Computed values

Formula, Space group, System, Method, Result
SrCaGe, "Pnma, #62", "(001) facet, film thickness 18.4 Å", DFT (PBE), mean distance to the nearest neighbour 3.102 Å; distance between the film's outermost nuclei 16.97 Å; shortest distance between two atoms 3.002 Å
NbNBr, P3m1, "sheet, 1 layer", PBE+D3(BJ), mean distance to the nearest neighbour 2.283 Å; height between the outermost atoms 2.754 Å; lattice constant a 3.291 Å
ScAlN2, "R-3m, #166", "(11-20) facet, film thickness 9.2 Å", DFT (PBE), mean distance to the nearest neighbour 1.996 Å; distance between the film's outermost nuclei 7.767 Å; shortest distance between two atoms 1.920 Å
ZrSnS4, P2/m, "sheet, 1 layer", PBE+D3(BJ), mean distance to the nearest neighbour 2.560 Å; height between the outermost atoms 2.954 Å; lattice constant a 3.646 Å; lattice constant b 6.396 Å